Calculated properties

Pb2ZrFeO6 in Fm-3m, no. 225 / PBE (remark: doubtful) / net magnetization: 0.2 Bohr magnetons per atom
La2Co3 in Cmce, no. 64, +2.4% uniaxial strain along [001] / LDA / net magnetization: 0.4 Bohr magnetons per atom
MnFePd3Ni3 in Amm2 / PBEsol / net magnetization: 1.2 Bohr magnetons per atom
CuVSSe in Pmm2, no. 25, +1% biaxial strain in the (001) plane / LAK / net magnetization: 0.5 Bohr magnetons per atom
CoZnO2 in Cm / PBEsol / net magnetization: 0.8 Bohr magnetons per atom
MoReS4 in P-6m2, no. 187 / vdW-DF / net magnetization: 0.1 Bohr magnetons per atom
FeCo3Cu3O8 in R-3m / PBE+U / net magnetization: 0.8 Bohr magnetons per atom
TiPtAl2 in Fm-3m, on the lattice of TiNiAl2 / r2SCAN / net magnetization: 0.6 Bohr magnetons per atom